Simulation summary

HSE06 ΔSCF on r2SCAN geometries run on InGaZnO4 (indium gallium zinc oxide) in P2/m, monoclinic, complex formed by indium-site tungsten and a vacant indium site, Ga and Zn ordered in rows, charge 0, on the In site with 6 O at 2.15 to 2.21 Å and the In site with 6 O at 2.17 to 2.23 Å, atom: W with 6 O at 1.83 to 2.17 Å, part of the defect (remark: such values missed their lab check, which had only other elements) finished: W 4f core-level binding energy shift relative to substitutional W on the Ga site in charge state +3 = -1.18 eV
PBEsol ΔSCF on r2SCAN geometries run on 2H-tungsten(IV) selenide, complex formed by a vacant selenium site and a vacant selenium site, 2H polytype, at the measured lattice, charge 0, atom: W with 4 Se at 2.53 to 2.54 Å and 2 W at 2.80 Å, 2.3 Å from the defect (remark: such values missed their lab check, which had only other elements) finished: E_B(W 4f) − E_B(W 4f, perfect crystal) = -0.03 eV
HSE06 ΔSCF on r2SCAN geometries run on 2H-tungsten(IV) sulfide in P6_3/mmc, hexagonal, sulfur-site selenium, 2H polytype, at the measured lattice, charge 0, atom: W with 5 S at 2.40 Å and 1 Se at 2.52 Å, 2.5 Å from the defect (remark: such values missed their lab check, which had only other elements) finished: E_B(W 4f) − E_B(W 4f, perfect crystal) = -0.07 eV
HSE06 ΔSCF on HSE06+D3(BJ) geometries run on a-HfO2 on monolayer WSe2, W atom (bonded to 5 Se at 2.47 to 2.55 Å; 2.6 Å from the defect's centre; 3.0 Å into the monolayer WSe2 from the interface) at a Se vacancy (charge -2; 1.6 Å into the monolayer WSe2 from the interface) in a stack (remark: atoms' shifts narrowly missed their lab check; one small model of the interface) finished: core-level W 4f binding-energy shift (relative to the mean line inside the monolayer WSe2 without the defect) = -1.31 eV
LAK ΔSCF on r2SCAN geometries run on W(110)/m-HfO2(010)/W(110) stack with 5.6 extra O atoms per nm², W atom (bonded to 2 O at 2.18 to 2.35 Å and 7 W at 2.59 to 3.15 Å; 2.7 Å from the defect's centre; in the electrode's outer plane) at a W vacancy (in the electrode's outer plane) in a stack (remark: atoms' shifts narrowly missed their lab check; one small model of the interface) finished: XPS binding-energy shift of W 4f from the same atom's defect-free value = 0.39 eV